Simulation summary

r2SCAN meta-GGA predicts that Y6As3TeS2 (C2/m) has an enthalpy of formation of -1.93 eV atom⁻¹.